Within GGA-PBEsol, the SmCoGe(100) surface (Pnma, orthorhombic) (film 10.9 angstroms in thickness) is found to have a density of states within about 0.2 eV of the Fermi level of 3.470 states/eV per atom, a spin polarisation near the Fermi level of 86.15 % and a largest spin moment on one atom of 5.586 μB.
the Nb₅Ru₆Pt(001) surface (Immm, orthorhombic) (film 6.3 angstroms in thickness) was studied in HISS, where its density of states within about 0.2 eV of the Fermi level equals 0.512 states/eV per atom.
the Y₄ScS₄(100) surface (I4/m, tetragonal) (film 8.4 angstroms in thickness) was studied in HSE06, where its density of states within about 0.2 eV of the Fermi level equals 0.462 states/eV per atom.
The (101) surface of VW4Si3 (I4/mcm) (10.7 Å film) was studied in r²SCAN, where its density of states within about 0.2 eV of the Fermi level equals 0.679 states/eV per atom.
In₂GaTe₂Se (I4mm, tetragonal) was studied in HSE06, where its density of states within about 0.2 eV of the Fermi level equals 0.400 states/eV per atom.
the Mn₄CuS₈(001) surface (F4̄3m, cubic) (film 9.2 angstroms in thickness) was studied in WC (remark: not the ground state), where its density of states within about 0.2 eV of the Fermi level equals 0.379 states/eV per atom, its spin polarisation near the Fermi level equals 17.31 % and its largest spin moment on one atom equals 3.439 μB.
Within HSE06, the (100) surface of TiMo2Ga2 (P4/mbm) (16.7 Å film) is found to have a density of states within about 0.2 eV of the Fermi level of 0.427 states/eV per atom.
Within HISS, NbPdGa (I4mm, tetragonal) is found to have a density of states within about 0.2 eV of the Fermi level of 0.316 states/eV per atom and a mean Fermi velocity of 6.181 10⁵ m/s.
the Sc₃Ir₂Co(010) surface (Cmmm, orthorhombic) (film 6.7 angstroms in thickness) was studied in r²SCAN+rVV10, where its density of states within about 0.2 eV of the Fermi level equals 0.696 states/eV per atom, its spin polarisation near the Fermi level equals -25.46 % and its largest spin moment on one atom equals 1.564 μB.
Within GGA-PBEsol, the (100) surface of RhPt8Pd2 (C2/m) (20.3 Å film) is found to have a density of states within about 0.2 eV of the Fermi level of 1.799 states/eV per atom.
Within r²SCAN+SOC, the Zr₃Rh₂AuAl₃(101̄0) surface (P6̄2m, hexagonal) (film 18.8 angstroms in thickness) is found to have a density of states within about 0.2 eV of the Fermi level of 0.497 states/eV per atom.
Mg₄Pt₂Ag (R3̄m, rhombohedral) was studied in LDA, where its density of states within about 0.2 eV of the Fermi level equals 0.350 states/eV per atom.
the Mg₂Zr₂Zn(001) surface (I4/mmm, tetragonal) (film 10.3 angstroms in thickness) was studied in HSE06, where its density of states within about 0.2 eV of the Fermi level equals 0.555 states/eV per atom.
the TiMnSb(001) surface (P4/nmm, tetragonal) (film 18.1 angstroms in thickness) was studied in GAM, where its density of states within about 0.2 eV of the Fermi level equals 0.566 states/eV per atom.
Zr₃RuRh₂ (P3̄m1, trigonal) was studied in r²SCAN+rVV10+SOC, where its density of states within about 0.2 eV of the Fermi level equals 0.846 states/eV per atom.
Within r²SCAN+D4, Mg₇In₂ (P3̄1m, trigonal) (remark: doubtful) is found to have a density of states within about 0.2 eV of the Fermi level of 0.313 states/eV per atom.
A nanosheet of HfSbSe₄ (C2/m, monoclinic) (2-layer) was studied in r²SCAN-L, where its density of states within about 0.2 eV of the Fermi level equals 0.342 states/eV per atom.
the V₄Al₃(100) surface (I4/mmm, tetragonal) (film 4.7 angstroms in thickness) was studied in r²SCAN, where its density of states within about 0.2 eV of the Fermi level equals 0.648 states/eV per atom.
Within r²SCAN+SOC, Pd₅Ni₂ (I4/mmm, tetragonal) is found to have a density of states within about 0.2 eV of the Fermi level of 1.186 states/eV per atom, a largest spin moment on one atom of 0.845 μB and a largest orbital moment on one atom, in size of 0.055 μB.
In₂Ga₂N₃As (R3m, rhombohedral) was studied in rev-vdW-DF2, where its density of states within about 0.2 eV of the Fermi level equals 0.084 states/eV per atom.
Within HSE03, the ThPtIn(101̄0) surface (P6̄2m, hexagonal) (film 19.5 angstroms in thickness) is found to have a density of states within about 0.2 eV of the Fermi level of 0.526 states/eV per atom.
the Ti₂TaMo₆(010) surface (C2/m, monoclinic) (film 13.2 angstroms in thickness) was studied in GGA-PBEsol, where its density of states within about 0.2 eV of the Fermi level equals 0.927 states/eV per atom.
Within LDA, the Cu₅Si(101̄0) surface (P6̄2m, hexagonal) (film 7.6 angstroms in thickness) (remark: doubtful) is found to have a density of states within about 0.2 eV of the Fermi level of 0.381 states/eV per atom.
PtNi₃Al₄ (I4/mmm, tetragonal) was studied in BEEF-vdW, where its density of states within about 0.2 eV of the Fermi level equals 0.410 states/eV per atom.
The (110) surface of RhAuCuZn (F-43m) (10.6 Å film) was studied in GGA-PBEsol, where its density of states within about 0.2 eV of the Fermi level equals 0.381 states/eV per atom.
Within optB88-vdW, a (001)-cut slab of LaPtGa₂ (approximately 9 Å thick, indexed in the ordered unit cell, with In on the outermost Ga sites) is found to have a density of states within about 0.2 eV of the Fermi level of 0.778 states/eV per atom.
Within LDA, the TiWNi₂Si₂(010) surface (P2₁/m, monoclinic) (film 3.6 angstroms in thickness) is found to have a density of states within about 0.2 eV of the Fermi level of 0.942 states/eV per atom.
A (10-10) film of SrPtZn (about 12 Å thick (on the ordered crystal's own axes)) was studied in MS-B86bl, where its density of states within about 0.2 eV of the Fermi level equals 0.295 states/eV per atom.
TmPd2Si2 (I4/mmm) was studied in r²SCAN, where its density of states within about 0.2 eV of the Fermi level equals 1.787 states/eV per atom, its spin polarisation near the Fermi level equals -71.48 % and its largest spin moment on one atom equals 1.560 μB.
Within HISS, the PdAgZn₂(110) surface (Fm3̄m, cubic) (film 6.5 angstroms in thickness) is found to have a density of states within about 0.2 eV of the Fermi level of 0.324 states/eV per atom.
The (001) surface of Sc2BiO (P4/nmm) (8.3 Å film) was studied in GGA-PBEsol, where its density of states within about 0.2 eV of the Fermi level equals 0.755 states/eV per atom.
Within r²SCAN+SOC, ScZrTiAl (P4/nmm, tetragonal) is found to have a density of states within about 0.2 eV of the Fermi level of 0.863 states/eV per atom.